{"compound": "monoclinic C20F18", "space_group": "C2", "method": "r2SCAN+D4", "volume [Å³/atom]": 11.2}
{"compound": "Ca3YPt4", "space_group": "I4/mmm", "system": "-0.75% uniaxial strain along [001]", "method": "optB88-vdW", "density of states within about 0.2 eV of the Fermi level [states/eV per atom]": 0.308}